Calculated properties

crystal	space group	system	theory	remark	result
Ge3Si	Pmc21	As substituting for Ge (site 3 of 3), 1 in 24	vdW-DF-cx	-	theoretical energy separation between the highest filled and lowest empty states 0.000 eV
Cl6 Ge1 K2	I4/m	-	r2SCANh	-	theoretical energy separation between the highest filled and lowest empty states 3.194 eV
Cr2 Mg1 Te4	I4_1/amd	Zn-for-Cr substitution (Zn_Cr), 1 of 8 replaced	PBEsol	doubtful: the moment doesn't fit the electron count, so bands are partly filled on this k-mesh	theoretical energy separation between the highest filled and lowest empty states 0.000 eV
In3PAs2	Cm	-	vdW-DF3-opt1	-	theoretical energy separation between the highest filled and lowest empty states 0.000 eV
ordered Cs0.5Rb0.5CaBi	P4mm	neutral Bi interstitial (Bi_i), 24 atoms/cell	HSE06	-	theoretical energy separation between the highest filled and lowest empty states 0.000 eV
Si2GeSn	Ama2	P substituting for Ge, 1 in 8	HSE06	-	theoretical energy separation between the highest filled and lowest empty states 0.000 eV
ordered Hg0.5Zn0.5Te	P1	-	vdW-DF-cx	-	theoretical energy separation between the highest filled and lowest empty states 0.194 eV
Bi4 Cd1 Ga4 S1	Cm	neutral Bi monovacancy (V_Bi) (site 3 of 4), 30 atoms/cell	r2SCAN	-	theoretical energy separation between the highest filled and lowest empty states 0.000 eV
ordered In0.125Ga0.875P0.125Sb0.875	Cm	-	vdW-DF2	-	theoretical energy separation between the highest filled and lowest empty states 0.021 eV
As3 Nb4 P3 Ta2	C2	Ge-for-P substitution (Ge_P) (next to 3 Nb and 3 Ta), 1 of 9 replaced	HSE06	-	theoretical energy separation between the highest filled and lowest empty states 0.000 eV
ordered Sn0.4Si0.6	I-4m2	neutral Sn-on-Si antisite (Sn_Si) (site 1 of 3), 30 atoms/cell	r2SCAN	-	theoretical energy separation between the highest filled and lowest empty states 0.186 eV
CuMoO4-III	-	Ru-for-Mo substitution (Ru_Mo), 1 of 4 replaced	r2SCAN+rVV10	not the ground state; doubtful: the run may have ended in a false, metastable or unconverged electronic or spin state	theoretical energy separation between the highest filled and lowest empty states 0.000 eV
As2 Ga4 In3 Sb5	P1	Ge-for-As substitution (Ge_As) (next to 3 Ga and 1 In), 1 of 4 replaced	HSE06	-	theoretical energy separation between the highest filled and lowest empty states 0.000 eV
Cu3AsS4	Pmn21	W substituting for As, 1 in 4	LDA	doubtful: a missing or small moment may come from starting with too little spin, or none	theoretical energy separation between the highest filled and lowest empty states 0.000 eV
HfSnS4	C2/m	Cl substituting for S (next to 2 Hf and 1 Sn), 1 in 24	LDA	-	theoretical energy separation between the highest filled and lowest empty states 0.000 eV
BaVAsO6	P312	neutral O vacancy, 27-atom cell	DD-r2SCANH	-	theoretical energy separation between the highest filled and lowest empty states 3.028 eV; total spin magnetic moment of the cell 2 Bohr magnetons; largest atomic spin magnetic moment 0.861 Bohr magnetons